Calculations on gaseous SnS (name: tin monosulfide) with ωB97M-V without VV10//ωB97X-D3(BJ) (remark: not checked against measurements) yield an average static electronic dipole polarizability of 9.53 Å3. Calculations on gaseous Cu(dmap)2 (name: bis(1-dimethylamino-2-propoxo)copper) with ωB97M-V without VV10//ωB97X-D3(BJ) (remark: not checked against measurements) yield an average static electronic dipole polarizability of 26.0 Å3. Calculations on gaseous GaMe2 (name: dimethylgallium) with ωB97M-V without VV10//ωB97X-D3(BJ) (remark: not checked against measurements) yield an average static electronic dipole polarizability of 9.98 Å3. Calculations on gaseous SbCl2I (name: dichloroiodoantimony) with ωB97M-V without VV10//ωB97X-D3(BJ) (remark: not checked against measurements) yield an average static electronic dipole polarizability of 15.7 Å3. Calculations on gaseous FeI (name: iron monoiodide) with ωB97M-V without VV10//ωB97X-D3(BJ) (remark: not checked against measurements; a ground state's spin is unsure) yield an average static electronic dipole polarizability of 11.8 Å3. With ωB97M-V without VV10//ωB97X-D3(BJ), we obtain for gaseous PtS (name: platinum monosulfide) (remark: not checked against measurements) an average static electronic dipole polarizability of 8.74 Å3. With ωB97M-V without VV10//ωB97X-D3(BJ), we obtain for gaseous AuMe(PMe3) (name: methyl(trimethylphosphine)gold) (remark: not checked against measurements) an average static electronic dipole polarizability of 16.9 Å3. Calculations on gaseous MoSCl4 (name: tetrachlorosulfidomolybdenum) with ωB97M-V without VV10//ωB97X-D3(BJ) (remark: not checked against measurements) yield an average static electronic dipole polarizability of 18.8 Å3.